Within DD-RSH-CAM, Zr on Mg's site in MgZn7Se8 (F-43m) (an ordered alloy) is found to have a closest zirconium–selenium distance, charge state +2 of 2.51 angstrom, a Zr off-site displacement, q = +2 of 0.03 angstrom, a closest zirconium–selenium distance, charge state +1 of 2.58 angstrom and a Zr off-site displacement, q = +1 of 0.02 angstrom.